formula, space group, system, functional, remark, E − E(P4mm) [meV per atom]
cubic PbTiO3, Pm-3m, started as Pmmm, DFT-PBEsol, doubtful: it includes the strain energy of another functional's geometry, 12.29
cubic lead zirconate, -, Pmmm initial structure, DFT-PBE, -, 38.23
cubic strontium titanate, Pm3̄m, optimized from Pm-3m input geometry, PBE+U, doubtful: it includes the strain energy of another functional's geometry, 0.08
cubic barium titanate, -, Pmmm initial structure, rigid-ion Morse (force field), -, 0.00
MgZnO₂, P3m1, -, DFT-PBEsol, -, 3.03
cubic perovskite potassium niobate, -, -, DFT-PBEsol, -, 4.53
NaBiRu2O6, Cmm2, -, RPBE, doubtful: it includes the strain energy of another functional's geometry, -0.01
Ba₂ZrTiO₆, Fm3̄m, -, MACE-MPA-0 (machine-learned potential), -, 2.60
In₂AsSb, P4mm, space group Pmm2 prior to optimization, SevenNet-l3i5 (machine-learned potential), -, 0.00
AgBiO₂, P2₁/m, -, DFT (LDA), -, -201.5
strontium hafnate, Amm2, -, DFT-PBE, doubtful: it includes the strain energy of another functional's geometry, 0.03
calcium titanate, Amm2, -, DFT-r2SCAN, -, 3.92
bismuth scandate, Pm3̄m, -, DFT (LDA), doubtful: it includes the strain energy of another functional's geometry, 227.3
2H-copper indium oxide, P6₃/mmc, -, SevenNet-l3i5 (machine-learned potential), -, -377.0
NiFe, Pm3̄m, -, PET-OMat-S (machine-learned potential), -, 116.6
Pb₂HfTiO₆, R3m, -, MACE-MPA-0 (machine-learned potential), -, 7.97
Pb₂SnTiO₆, Fm3̄m, -, DFT-r2SCAN, doubtful: it includes the strain energy of another functional's geometry, 23.13
Na₂TaNbO₆, P4/mmm, -, revPBE, doubtful: it includes the strain energy of another functional's geometry, 4.45
NaBiO₂, P2₁/m, -, DFT-PBE, -, -40.10
Ba₂SnTiO₆, P4mm, initial symmetry Pm, rSCAN, -, 0.00